## Cs$_{2}$NaSb$_{7}$ [P1, no. 1]
HSEsol results
net moment: 0.00 μB/atom